LDA gives Re substituting for Cu in B2 PdCu in Pm-3m (1 in 16) an electronic density of states near the Fermi level (within about 0.4 eV) of 0.540 states/eV per atom.
HSE06 predicts that Sn substituting for Ga (next to 8 Ga and 4 Mn) in Mn2Ga3 in P4/m (1 in 18) (remark: doubtful) has a total magnetic moment per cell of 44.3 μB.
r2SCAN gives the (0001) surface plane of rhombohedral intermetallic Ce3Rh2 in R-3 (10.6 Å thick) an E_vac − E_F of 3.3 eV.
PET-OMAD-S (machine-learned potential) gives the (001) surface plane of monoclinic intermetallic RhPt8Pd2 in C2/m (17.8 Å thick) a γ_surf of 2.0 J/m2.